Simulation summary

[optB86b-vdW] ZnO (space group F-43m), -1.6% uniaxial strain along [110]: calculated bandgap = 0.6 eV [measured: unstrained ZnO (zinc blende, F-43m): band gap 3.27 eV]
[PET-OMat-S (machine-learned potential)] InGa5P3As3 (space group P3m1, #156) (remark: without LO-TO splitting): top zone-centre optical mode = 346 cm-1
[SG4] AuCu3Hg4 (space group P4/mmm): V/N = 17 Å³ per atom
[LDA] YScInN3 (space group P3m1): V/N = 12 Å³ per atom
[MACE-MPA-0 (machine-learned potential)] ε-cobalt monosilicide, +3% uniaxial deformation along [111]: V/N = 11 Å³ per atom
[HSEsol] Ba2V3O9 (space group P21, #4), [001] axis strained by +2.25%, remaining dimensions unchanged: calculated bandgap = 2.7 eV
[HSE06] Cs2SrCdCl6 (space group Fm-3m, #225), (110) plane strained biaxially by -1.6%: calculated minimum direct energy gap = 5.648 eV, elastic strain energy = 3.036 meV atom⁻¹, avg. in-plane stress (+ = tension) = -0.718 GPa
[r²SCAN+D3(BJ)] C6H4ClNO2 (space group P1, #1), external pressure of 4 GPa (remark: without LO-TO splitting): top zone-centre optical mode = 3249 cm-1
[vdW-DF3-opt1] SrGe2Bi (space group P4/mmm, #123) (remark: doubtful): average Fermi velocity = 5.426 10⁵ m/s
[HSE06] HfPtS2Se2 (space group C2/m, #12): calculated minimum direct energy gap = 1.343 eV, hole effective mass (harmonic mean over directions) = 0.368 m0
[sX-LDA] Al2Si2O7 (space group C2/m, #12): calculated bandgap = 7.0 eV
[SevenNet-l3i5+D3(BJ) (machine-learned potential)] NaLuRuH6 (space group F-43m): V/N = 9 Å³ per atom
[PBEsol] Mg2YAg (space group F-43m): volumetric mass density = 4.718 g/cc, mean nearest-neighbour (NN) spacing = 3.038 angstrom, length of lattice vector a = 7.017 angstrom, Y-site bond length averaged over the 8 nearest neighbours = 3.038 angstrom
[r²SCAN] V6N (space group P-31m), on the lattice of Mn6N (remark: without LO-TO splitting): top zone-centre optical mode = 855 cm-1
[GW (G0W0@HSE06)] LiSrAs (space group P63/mmc, #194): calculated minimum direct energy gap = 2.301 eV
[SevenNet-l3i5 (machine-learned potential)] Ba2Sn3O8 (space group C2/m, #12), +1.5% biaxial strain parallel to (001), zero out-of-plane strain: softest optical mode frequency at q = 0 (negative if unstable) = 89.52 cm-1